## gallium zinc oxide (amorphous, 1 Ga per 5 Zn), Zn atom (bonded to 4 O at 1.93 to 2.12 Å) (the lower in coupling of 2 such), defect-free, quenched sample 5
r2SCAN results
remark: such values missed their lab check; a learned potential made the glass
quadrupole coupling C_Q of ⁶⁷Zn: -21.5 MHz
field-gradient asymmetry η: 0.39

## indium zinc oxide (amorphous, 1 In per 2 Zn), Zn atom (bonded to 4 O at 1.93 to 2.10 Å), defect-free, quenched sample 6
HSE06 on r²SCAN geometries results
remark: such values missed their lab check; a learned potential made the glass; the sign means little, as η is near 1
quadrupole coupling C_Q of ⁶⁷Zn: 17.2 MHz

## amorphous multicomponent oxide with In, Ga and Zn cations in a mole ratio of 2:1:3, Zn atom (bonded to 3 O; to 4 O without the defect; 3.46 Å from the defect) at an O vacancy holding two H (charge +2; as one H on metal and a hydroxyl; the missing O was bonded to 2 In and 2 Zn; nearest metals In at 2.1 Å, In at 2.2 Å, Zn at 2.6 Å, Zn at 3.1 Å and Zn at 3.2 Å)
HSE06 on r²SCAN geometries results
remark: such values missed their lab check; a learned potential made the glass
quadrupole coupling C_Q of ⁶⁷Zn: 51.4 MHz

## gallium zinc oxide (amorphous, 1 Ga per 1 Zn), Zn atom (with a share of the trapped electrons; neighbours O at 2.00, 2.03 and 2.03 Å; nearest metal Ga at 2.36 Å; 2.88 Å from the defect) at interstitial H (charge -1; as a hydroxyl; nearest metals Ga at 2.5 Å, Ga at 2.6 Å, Zn at 2.6 Å, Zn at 2.9 Å and Zn at 3.4 Å)
LAK on r²SCAN geometries results
remark: such values missed their lab check; a learned potential made the glass; metals trap two of the electrons; includes a lasting rearrangement of the glass
quadrupole coupling C_Q of ⁶⁷Zn: -17.0 MHz
field-gradient asymmetry η: 0.23

## amorphous multicomponent oxide with In, Ga and Zn cations in a mole ratio of 5:1:6, Zn atom (bonded to 4 O; to 5 O without the defect; 2.62 Å from the defect) at interstitial H (charge -1; as H on metal; nearest metals Zn at 1.6 Å, In at 2.0 Å, Zn at 2.4 Å, Zn at 2.6 Å and Zn at 3.2 Å)
HSE06 on r²SCAN geometries results
remark: such values missed their lab check; a learned potential made the glass; usually not the lowest form at this charge; includes a lasting rearrangement of the glass
quadrupole coupling C_Q of ⁶⁷Zn: 15.0 MHz

## amorphous In-Zn oxide (In:Zn = 1:5), Zn atom (bonded to 4 O; 3.02 Å from the defect) at interstitial H (charge -1; as a hydroxyl; nearest metals Zn at 2.4 Å, Zn at 2.6 Å, Zn at 2.7 Å, Zn at 2.9 Å and Zn at 3.0 Å)
r2SCAN results
remark: such values missed their lab check; a learned potential made the glass; it may ionize in a larger cell; metals trap two of the electrons, and in HSE06 such forms are almost never as stable as charge +1
quadrupole coupling C_Q of ⁶⁷Zn: 13.8 MHz
field-gradient asymmetry η: 0.20

## amorphous In-Ga-Zn oxide (In:Ga:Zn = 1:1:4), Zn atom (bonded to 5 O at 1.90 to 2.43 Å), defect-free, quenched sample 5
r2SCAN results
remark: such values missed their lab check; a learned potential made the glass
quadrupole coupling C_Q of ⁶⁷Zn: 28.4 MHz
field-gradient asymmetry η: 0.80

## indium zinc oxide (amorphous, 2 In per 1 Zn), Zn atom (bonded to 4 O; 3.05 Å from the defect) at an O vacancy (charge 0; the missing O was bonded to 3 In; nearest metals In at 1.9 Å, In at 2.0 Å, In at 2.5 Å, Zn at 3.0 Å and Zn at 3.1 Å)
HSE06 on r²SCAN geometries results
remark: such values missed their lab check; a learned potential made the glass
quadrupole coupling C_Q of ⁶⁷Zn: -18.5 MHz